{"formula": "LuPd2Si", "sg": "Pnma", "xc": "DFT-r2SCAN", "ρ [g/cm3]": 10.23, "formation energy with respect to competing phases [meV atom⁻¹]": -34, "E_coh per atom [eV/atom]": 5.29, "DOS at the Fermi level [per eV per atom]": 0.30}